Relaxed structures from a DFT study of randomly placed Si vacancies in Co2Si (Pnma); 12.0 per 100 lattice sites, or 36% of the Si sites, begun with parallel moments

They can include metastable forms, forms that only their symmetry keeps from distorting, and reference structures, such as a clean host or a free molecule. Many lattices were held, and may come from another functional. Learned potentials proposed many of the starting structures, and made any amorphous part.

A periodic cell (128 Co and 41 Si atoms, net moment 119.2 μB), relaxed in PBEsol with the lattice free:
169
Lattice="-9.6917 -3.5057 -6.4547 -9.8042 3.7162 6.5026 -0.1049 10.6733 -6.3924" pbc="T T T"
Co -9.769 4.705 -10.882
Co -7.502 8.105 -10.713
Si -8.913 6.582 -9.968
Co -11.218 6.659 -10.005
Co -13.867 7.955 -9.49
Si -11.281 4.553 -8.965
Co -9.699 8.566 -8.953
Co -8.221 4.76 -8.884
Co -7.497 9.391 -8.489
Co -12.09 9.181 -8.381
Co -7.46 7.061 -8.179
Co -9.787 3.103 -7.973
Co -9.996 6.286 -7.968
Co -5.133 6.259 -8.015
Co -12.391 6.636 -7.955
Co -14.598 9.761 -8.018
Co -14.791 6.77 -7.685
Co -5.416 8.555 -7.711
Co -10.525 0.921 -7.32
Si -13.635 4.611 -7.238
Co -6.7 4.708 -6.964
Si -8.201 0.782 -6.859
Co -3.231 8.806 -6.899
Co -10.832 8.065 -6.785
Co -9.238 9.847 -6.846
Co -11.44 4.625 -6.707
Si -8.949 4.919 -6.641
Co -13.329 8.379 -6.628
Co -15.712 8.822 -6.271
Si -6.323 6.745 -6.05
Co -7.175 8.938 -6.123
Co -8.723 7.147 -6.03
Si -10.618 -0.804 -5.948
Si -10.898 2.675 -5.899
Co -13.164 2.81 -5.932
Si -6.153 2.863 -5.856
Co -8.361 2.954 -5.936
Si -11.531 9.997 -5.903
Co -3.984 6.704 -5.807
Si -1.318 9.551 -5.818
Co -13.28 6.221 -5.722
Si -15.721 6.407 -5.672
Co -17.749 9.951 -5.585
Si -10.92 6.308 -5.357
Co -9.749 -2.677 -5.279
Co -12.173 0.644 -5.312
Co -5.081 8.733 -5.207
Co -13.697 10.19 -5.063
Co -9.563 1.096 -5.016
Co -14.73 4.359 -5.026
Co -5.12 4.727 -4.906
Co -3.468 10.354 -4.937
Co -5.823 11.016 -4.866
Co -7.172 1.062 -4.763
Co -2.662 4.577 -4.802
Co -10.025 11.349 -4.804
Co -17.21 4.819 -4.748
Co -7.548 5.169 -4.699
Co -17.122 7.871 -4.681
Co -9.804 8.794 -4.697
Co -12.146 8.059 -4.601
Co -9.913 4.328 -4.538
Co -14.539 7.927 -4.508
Co -2.635 8.184 -4.495
Co -8.013 10.254 -4.377
Co -12.31 4.445 -4.333
Si -11.875 -1.987 -4.219
Si -8.523 -0.741 -4.246
Co -5.823 6.947 -3.851
Co -15.792 10.083 -3.946
Co -1.139 6.031 -3.77
Co -11.286 2.208 -3.669
Co -5.563 2.637 -3.665
Si -8.405 2.803 -3.719
Co -15.846 2.935 -3.676
Si -8.909 6.702 -3.741
Co -5.51 -1.523 -3.641
Si -13.561 2.658 -3.628
Si -3.618 6.316 -3.573
Co -10.754 -0.191 -3.528
Si -18.339 6.49 -3.462
Co -11.652 10.197 -3.531
Co -15.664 5.934 -3.408
Si -13.264 6.336 -3.383
Co -3.318 1.951 -3.286
Co -13.05 0.461 -3.052
Co -1.499 3.581 -3.032
Co -10.904 5.826 -3.004
Co -6.422 9.124 -3.03
Co -13.736 11.441 -3.008
Co -4.189 8.756 -2.941
Co -3.935 4.159 -2.753
Si -6.279 4.69 -2.842
Si -6.146 0.622 -2.693
Co -8.672 8.729 -2.685
Si -6.587 11.451 -2.699
Co -8.968 11.819 -2.656
Co -3.512 -0.464 -2.59
Si -10.988 8.11 -2.573
Si -15.843 8.178 -2.65
Co -13.334 8.532 -2.598
Co -8.658 0.75 -2.541
Si -15.825 0.872 -2.517
Co -18.789 4.599 -2.513
Co -14.052 4.509 -2.418
Co -8.692 4.777 -2.333
Co -7.364 6.716 -2.026
Co -11.335 12.207 -1.983
Co -9.964 2.855 -1.937
Co -7.301 2.74 -1.766
Co -4.943 6.32 -1.66
Co -12.344 2.691 -1.602
Co -17.081 2.922 -1.624
Co -2.464 5.944 -1.627
Co -17.112 6.277 -1.553
Co -10.121 10.134 -1.57
Co -7.417 13.242 -1.501
Co -10.975 0.655 -1.367
Co -4.927 2.152 -1.413
Co -14.721 6.702 -1.356
Co -14.746 2.432 -1.33
Co -12.582 10.303 -1.347
Co -12.358 6.47 -1.233
Co -2.595 2.827 -1.14
Co -9.79 6.582 -1.013
Co -7.549 10.372 -0.944
Si -13.18 0.687 -0.683
Co -10.962 4.583 -0.7
Co -6.457 4.762 -0.585
Co -6.268 8.14 -0.607
Si -4.471 0.105 -0.487
Co -6.884 0.567 -0.533
Co -2.128 0.658 -0.53
Si -4.121 4.387 -0.526
Co -15.575 4.604 -0.496
Si -17.808 1.219 -0.359
Si -8.54 8.319 -0.431
Si -8.938 1.532 -0.343
Si -13.312 4.297 -0.269
Si -13.576 8.345 -0.31
Co -11.182 8.482 -0.317
Si -9.158 11.871 -0.287
Co -8.716 3.865 -0.039
Co -15.558 0.526 0.149
Co -10.931 2.506 0.301
Si -6.202 2.717 0.398
Co -7.832 6.277 0.447
Co -11.339 10.819 0.408
Co -16.183 2.722 0.68
Co -9.316 9.913 0.85
Co -3.965 2.116 0.915
Co -13.719 2.216 0.912
Co -13.731 6.256 0.939
Si -11.484 6.304 0.908
Co -4.936 4.591 1.566
Co -9.795 4.999 1.616
Co -9.896 7.711 1.567
Co -7.874 1.97 1.709
Co -12.129 4.123 1.691
Co -7.268 4.386 1.739
Co -14.62 4.213 1.868
Si -11.957 1.768 2.234
Co -5.644 2.59 2.648
Co -9.99 2.868 2.624
Si -8.439 6.388 2.744
Co -8.446 4.34 3.685
Si -11.142 4.486 3.781
Co -9.872 5.893 5.002
Co -9.758 3.229 5.278

A periodic cell (128 Co and 41 Si atoms, net moment 119.8 μB), relaxed in PBEsol with the lattice free:
169
Lattice="-9.699 -3.5098 -6.4595 -9.8051 3.7121 6.5023 -0.1021 10.6805 -6.3986" pbc="T T T"
Co -9.781 4.712 -10.885
Co -7.505 8.109 -10.71
Si -8.927 6.589 -9.974
Co -11.245 6.678 -9.999
Co -13.854 7.948 -9.503
Si -11.288 4.557 -8.967
Co -9.682 8.575 -8.956
Co -8.233 4.765 -8.887
Co -7.482 9.4 -8.495
Co -12.08 9.16 -8.405
Co -7.467 7.067 -8.184
Co -9.796 3.104 -7.977
Co -9.999 6.288 -7.972
Co -5.141 6.253 -8.022
Co -14.603 9.755 -8.029
Co -12.395 6.631 -7.942
Co -14.797 6.779 -7.695
Co -5.412 8.547 -7.724
Co -10.53 0.92 -7.332
Si -13.637 4.607 -7.247
Co -6.713 4.708 -6.969
Si -8.2 0.783 -6.866
Co -3.231 8.811 -6.908
Co -10.826 8.07 -6.79
Co -9.225 9.849 -6.847
Co -11.445 4.623 -6.703
Si -8.962 4.919 -6.639
Co -13.329 8.383 -6.636
Co -15.727 8.811 -6.29
Si -6.321 6.742 -6.055
Co -7.158 8.94 -6.12
Si -10.601 -0.806 -5.968
Co -8.718 7.149 -6.034
Si -10.911 2.668 -5.902
Co -13.175 2.804 -5.933
Si -6.16 2.863 -5.859
Co -8.368 2.953 -5.942
Si -11.538 9.997 -5.914
Co -3.978 6.705 -5.814
Si -1.318 9.56 -5.82
Co -13.29 6.218 -5.72
Si -15.727 6.406 -5.679
Co -17.752 9.953 -5.59
Si -10.923 6.311 -5.361
Co -9.758 -2.685 -5.281
Co -12.177 0.625 -5.323
Co -5.067 8.73 -5.213
Co -13.703 10.193 -5.065
Co -9.568 1.092 -5.027
Co -14.739 4.353 -5.039
Co -3.465 10.358 -4.957
Co -5.127 4.731 -4.911
Co -5.818 11.019 -4.869
Co -7.174 1.064 -4.763
Co -2.669 4.573 -4.806
Co -17.219 4.823 -4.755
Co -10.032 11.356 -4.819
Co -7.555 5.164 -4.697
Co -17.133 7.865 -4.687
Co -9.806 8.799 -4.704
Co -12.149 8.064 -4.61
Co -9.923 4.32 -4.536
Co -14.548 7.933 -4.514
Co -2.631 8.185 -4.495
Co -8.019 10.269 -4.401
Si -11.887 -1.977 -4.256
Si -8.523 -0.742 -4.256
Co -12.318 4.439 -4.326
Co -5.833 6.953 -3.852
Co -15.805 10.075 -3.947
Co -1.149 6.037 -3.776
Co -5.503 -1.529 -3.653
Co -11.295 2.19 -3.676
Co -5.564 2.64 -3.672
Si -8.414 2.799 -3.72
Co -15.854 2.93 -3.687
Si -8.907 6.71 -3.745
Si -13.569 2.646 -3.629
Si -3.626 6.32 -3.578
Co -10.754 -0.202 -3.536
Si -18.359 6.492 -3.47
Co -11.647 10.204 -3.54
Co -15.664 5.928 -3.418
Si -13.266 6.343 -3.386
Co -3.313 1.957 -3.296
Co -13.051 0.439 -3.059
Co -6.415 9.145 -3.057
Co -1.501 3.588 -3.036
Co -10.903 5.837 -3.01
Co -13.736 11.432 -3.014
Co -4.182 8.772 -2.943
Co -3.939 4.162 -2.755
Si -6.285 4.69 -2.842
Si -6.141 0.62 -2.698
Si -15.854 8.167 -2.658
Co -8.66 8.744 -2.698
Si -6.589 11.459 -2.705
Co -8.968 11.822 -2.665
Co -3.513 -0.461 -2.595
Si -10.987 8.118 -2.577
Co -13.335 8.537 -2.606
Co -8.664 0.739 -2.542
Si -15.824 0.866 -2.524
Co -18.795 4.596 -2.524
Co -14.054 4.508 -2.426
Co -8.705 4.779 -2.334
Co -7.369 6.715 -2.024
Co -11.332 12.213 -1.985
Co -9.97 2.848 -1.944
Co -7.303 2.738 -1.771
Co -4.945 6.322 -1.664
Co -12.351 2.684 -1.61
Co -17.086 2.913 -1.629
Co -2.467 5.946 -1.628
Co -17.119 6.275 -1.565
Co -10.12 10.134 -1.573
Co -7.414 13.252 -1.507
Co -10.98 0.641 -1.371
Co -4.921 2.145 -1.42
Co -14.728 6.701 -1.364
Co -12.58 10.302 -1.352
Co -14.754 2.43 -1.337
Co -12.36 6.472 -1.237
Co -2.591 2.83 -1.145
Co -9.797 6.584 -1.006
Co -7.548 10.371 -0.953
Si -13.191 0.679 -0.689
Co -10.964 4.58 -0.712
Co -6.458 4.766 -0.585
Co -6.26 8.147 -0.617
Si -4.483 0.093 -0.491
Co -6.885 0.567 -0.533
Co -2.131 0.655 -0.54
Si -4.123 4.386 -0.526
Co -15.582 4.602 -0.502
Si -17.814 1.216 -0.357
Si -8.536 8.319 -0.439
Si -8.941 1.532 -0.348
Si -13.312 4.298 -0.278
Si -13.582 8.343 -0.318
Co -11.187 8.487 -0.318
Si -9.146 11.874 -0.288
Co -8.721 3.866 -0.044
Co -15.561 0.516 0.153
Co -10.942 2.499 0.295
Si -6.205 2.717 0.393
Co -11.335 10.833 0.397
Co -7.832 6.283 0.451
Co -16.189 2.716 0.675
Co -9.32 9.912 0.844
Co -3.975 2.11 0.902
Co -13.717 2.22 0.899
Co -13.74 6.255 0.929
Si -11.489 6.298 0.908
Co -4.934 4.585 1.567
Co -9.798 4.998 1.617
Co -9.897 7.706 1.56
Co -7.876 1.972 1.704
Co -12.13 4.119 1.685
Co -7.269 4.382 1.737
Co -14.624 4.21 1.861
Si -11.965 1.77 2.237
Co -5.642 2.583 2.645
Co -9.993 2.861 2.616
Si -8.44 6.385 2.744
Co -8.442 4.333 3.685
Si -11.142 4.474 3.773
Co -9.869 5.891 4.981
Co -9.752 3.224 5.283

A periodic cell (128 Co and 41 Si atoms, net moment 121.6 μB), relaxed in PBEsol with the lattice free:
169
Lattice="-9.6227 -7.313 -0.2374 -9.595 7.2769 0.1321 -0.0745 -0.3444 -12.9142" pbc="T T T"
Co -17.762 -0.697 -12.945
Co -8.428 2.28 -12.879
Co -8.72 -4.696 -12.846
Co -8.235 -1.426 -12.761
Co -15.366 -0.811 -12.758
Co -13.156 -4.397 -12.667
Si -6.311 -5.033 -12.478
Si -6.002 -1.289 -12.522
Si -10.726 -1.356 -12.432
Co -12.596 2.322 -12.369
Si -6.096 2.528 -12.405
Si -1.375 -1.129 -12.337
Co -3.715 -1.184 -12.095
Co -9.424 0.435 -11.675
Co -9.551 -6.607 -11.593
Co -4.779 -3.315 -11.634
Co -14.417 -2.828 -11.623
Co -2.268 0.907 -11.583
Co -9.484 4.571 -11.599
Co -14.286 0.759 -11.493
Co -7.113 4.467 -11.511
Co -9.564 -3.099 -11.377
Co -7.145 -3.143 -11.309
Co -11.846 0.333 -11.324
Co -7.066 0.616 -11.349
Co -4.696 0.928 -11.176
Co -16.742 0.637 -11.055
Co -11.946 -2.969 -11.016
Co -11.928 4.34 -11.048
Si -13.307 -1.176 -10.58
Si -8.189 2.536 -10.601
Si -17.902 -1.196 -10.544
Co -10.503 2.477 -10.484
Si -8.398 -4.86 -10.395
Si -8.042 -1.254 -10.413
Si -13.088 -4.914 -10.282
Co -10.731 -4.924 -10.3
Co -5.594 -1.279 -10.347
Co -15.547 -1.285 -10.191
Co -10.329 -1.299 -10.161
Si -13.061 2.422 -10.239
Co -5.879 2.796 -10.112
Co -1.095 -0.977 -10.048
Co -15.357 2.36 -10.04
Si -3.436 -0.579 -9.914
Co -8.7 0.664 -9.409
Co -8.972 -6.786 -9.255
Co -13.938 -3.011 -9.305
Co -3.938 -2.908 -9.258
Co -8.805 4.231 -9.265
Si -11.031 0.67 -9.207
Co -6.091 0.657 -9.163
Si -6.256 -2.998 -9.084
Co -8.811 -2.958 -9.002
Co -13.581 0.568 -9.034
Si -15.889 0.536 -8.759
Si -11.092 4.248 -8.845
Co -12.134 -1.377 -8.593
Co -7.395 -4.896 -8.317
Co -7.392 2.407 -8.32
Co -12.092 -4.769 -8.238
Co -17.112 -1.265 -8.197
Co -7.352 -1.148 -8.216
Co -12.185 2.381 -8.178
Co -9.747 -4.943 -8.124
Co -2.593 -1.205 -7.952
Co -9.854 -0.942 -7.963
Co -14.65 -1.258 -7.882
Co -4.985 -1.162 -7.91
Co -4.904 2.313 -7.948
Co -9.776 2.395 -7.949
Co -14.589 2.513 -7.793
Co -9.827 5.877 -7.726
Si -13.006 -2.958 -7.234
Co -10.563 -2.95 -7.239
Co -6.297 4.124 -7.241
Si -8.521 0.533 -7.073
Si -3.637 0.646 -7.052
Co -1.115 0.523 -6.991
Co -6.58 -3.173 -6.851
Co -11.309 0.569 -6.935
Co -17.867 0.686 -6.854
Co -6.313 0.714 -6.863
Si -8.613 4.252 -6.876
Co -12.992 4.024 -6.783
Co -13.001 -0.79 -6.351
Co -8.466 -4.296 -6.195
Co -8.607 -1.745 -6.192
Si -16.117 -1.061 -6.108
Si -11.009 -4.784 -6.036
Co -13.371 1.706 -6.028
Co -8.145 2.35 -5.985
Co -11.083 2.659 -5.952
Si -6.157 -1.251 -5.883
Si -15.796 1.916 -5.874
Co -3.838 -1.323 -5.76
Si -11.096 5.621 -5.81
Co -3.641 2.563 -5.699
Co -14.452 -2.515 -5.559
Si -10.846 -1.354 -5.574
Si -5.917 2.539 -5.63
Co -8.819 6.101 -5.416
Co -4.968 -3.457 -5.067
Co -9.71 0.666 -5.062
Co -9.616 -6.225 -4.981
Co -2.43 0.583 -4.95
Co -4.901 0.645 -4.847
Co -9.919 -3.264 -4.666
Co -7.129 4.259 -4.709
Co -14.46 -0.114 -4.625
Co -7.41 0.23 -4.563
Co -12.036 0.465 -4.605
Co -9.665 4.037 -4.599
Co -7.475 -2.691 -4.454
Co -16.896 0.368 -4.541
Co -12.18 4.127 -4.43
Co -12.678 -1.753 -4.064
Si -8.076 -4.846 -3.897
Co -11.989 -4.359 -3.886
Si -8.326 2.386 -3.834
Co -5.574 -1.481 -3.742
Co -9.169 -1.167 -3.748
Co -4.853 2.997 -3.679
Si -3.352 -1.032 -3.59
Co -13.429 2.079 -3.627
Co -10.795 2.153 -3.582
Co -10.501 6.183 -3.618
Si -15.181 -2.228 -3.344
Co -8.258 5.38 -3.067
Co -6.154 -3.88 -3.012
Si -15.419 1.153 -2.973
Si -1.428 0.917 -2.881
Si -6.022 1.043 -2.905
Co -3.695 1.055 -2.814
Si -10.888 -2.578 -2.692
Co -4.087 -2.991 -2.614
Co -18.406 0.33 -2.642
Co -9.776 -4.624 -2.419
Co -11.585 0.019 -2.392
Si -11.244 4.506 -2.388
Co -7.246 -0.96 -2.209
Co -13.927 -0.533 -2.174
Co -8.613 0.969 -2.182
Co -6.967 3.202 -2.18
Co -13.062 -2.948 -2.084
Co -8.297 -2.974 -2.038
Co -16.358 -0.667 -2.05
Co -9.384 3.357 -2.017
Co -12.101 2.529 -1.762
Co -4.874 -0.788 -1.569
Co -7.429 -5.456 -1.547
Co -11.94 -4.992 -1.522
Co -9.718 -1.027 -1.524
Co -2.415 -0.731 -1.502
Co -4.848 2.562 -1.375
Co -14.418 2.243 -1.162
Co -9.735 5.862 -1.195
Co -15.083 -2.495 -0.987
Co -10.077 -6.31 -0.86
Co -6.179 -2.86 -0.907
Co -6.714 0.949 -0.768
Co -10.393 1.328 -0.706
Si -7.869 4.767 -0.709
Si -3.494 -2.652 -0.544
Si -12.866 0.682 -0.513
Co -10.814 -3.227 -0.437
Si -3.81 0.91 -0.428
Co -12.78 -1.546 -0.196
Co -10.67 3.736 -0.113
